| compound | system | functional | remark | result |
|---|---|---|---|---|
| the aqueous oxidation of the Si-Si bond of SiH(OH)2-SiH3 (a cluster model of silicon) by H2O2 | 3 further explicit waters, etchant at 1 mol/L, multistep oxidation | DLPNO-CCSD(T)/CBS//B3LYP-D4 plus ωB97M-V/SMD solvation | this method missed its lab check | Gibbs free energy of the reactant complex relative to the separated reactants at 25 °C 22.6 kJ/mol; free energy of activation from the separated reactants to the first transition state at 25 °C (Si–O bond formation with 3 hydrogen transfers) 87.5 kJ/mol; G(adduct intermediate) − G(separated reactants) at 25 °C 47.6 kJ/mol; relative Gibbs energy of TS2 at 25 °C (forming Si–O, breaking Si–Si and O–O, 2 H transfers, separated reactants = 0) 95.5 kJ/mol; Gibbs energy ΔG of the post-reactive complex relative to the reactants at infinite separation (25 °C) -541.6 kJ/mol |
| isolated system of one neutral boron atom and one neutral potassium atom | lowest electronic state found, spin-unrestricted | scalar-relativistic r2SCAN | - | number of spin-up minus spin-down electrons with the atoms 2.2 Å apart 2 |
| gaseous BH(NEt2) | name: (diethylamido)hydridoboron | PBE0-D3(BJ)//ωB97X-D3(BJ) | not checked against measurements; the ion is at best metastable | adiabatic electron affinity -0.21 eV; anion vertical electron detachment energy (VEDE) 0.05 eV |
| Sn in place of one Si atom in the top plane of the Si-terminated PtSi(011) surface | axes b < a < c | rev-vdW-DF2 | this method missed its lab check on pure metals | Sn-for-Si substitution energy vs. α-Sn(s) and Si(s) -0.62 eV; E_segr from a like site at 5.1 Å depth to this site (negative if exothermic) -1.53 eV |